InAlSb2 (R3m) was studied in DFT (LDA), where its stiffness matrix element C33 equals 97.86 GPa, its stiffness matrix element C44 equals 23.87 GPa, its Hill-averaged Poisson ratio equals 0.276, its estimated Vickers hardness (empirical correlation) equals 4.069 GPa, its isotropic aggregate V_P equals 4.103 km/s and its polycrystalline shear wave velocity equals 2.284 km/s.